{"formula": "aqueous [Ge(C4H4O6)(H2O)] complex", "case": "distorted trigonal pyramidal, singlet, ligand bound by 1 alcohol O and 1 carboxyl O, protonated at alcohol O and carboxyl O; ligand, in any protonation state: L-tartrate", "xc": "B3LYP-D4/C-PCM with no outer waters", "bond length from Ge to the ligand's alcohol O [Å]": 1.870, "bond length from Ge to the ligand's carboxyl O [Å]": 1.968, "bond length from Ge to water [Å]": 2.152}